Simulation summary

Crystal, Case, Theory, Remark, Quadrupole coupling C_Q of ¹⁷O [MHz]
InGaZnO4 with an amorphous structure, "O atom (bonded to 2 In and 1 Ga; 3.20 Å from the defect) at interstitial H (charge -1; as H on metal; nearest metals Ga at 1.8 Å, In at 1.9 Å, Ga at 2.7 Å, Zn at 3.0 Å and In at 3.1 Å)", HSE06 on r²SCAN geometries, such values missed their lab check; a learned potential made the glass; usually not the lowest form at this charge, 6.50